Simulation summary

AlN, Pd substituting for Al, charge -2, spin 1/2, about Cs symmetry, nucleus: Al with 4 N at 1.82 to 1.91 Å, 3.11 Å from the atom with the most spin, mean of 2 alike by r2SCAN on HSE06 geometries (remark: the isotropic part lacks core polarization) -> ²⁷Al isotropic hyperfine coupling constant 2.35 MHz, ²⁷Al anisotropic hyperfine constant b (A∥ = a + 2b) -0.62 MHz
α-Al2O3 (R-3c, no. 167), Ga substituting for Al paired with Mg substituting for Al, charge +1, spin 1, about C1 symmetry, nucleus: Al with 6 O at 1.82 to 1.99 Å, 6.59 Å from the atom with the most spin by DD-PBE0 on HSE06 geometries (remark: the isotropic part lacks core polarization) -> ²⁷Al isotropic hyperfine coupling constant -12.2 MHz, ²⁷Al anisotropic hyperfine constant b (A∥ = a + 2b) 0.48 MHz